Calculated properties

At the MACE-MPA-0+D3(BJ) (machine-learned potential) level, Mg3H4O5 (No. 164) shows a single-crystal elastic constant C44 of 23.30 GPa and a νH of 0.246. According to HSE06 hybrid DFT, vacancy-ordered double perovskite cesium hexachloroplumbate(IV) has a calculated band-gap energy of 2.5 eV.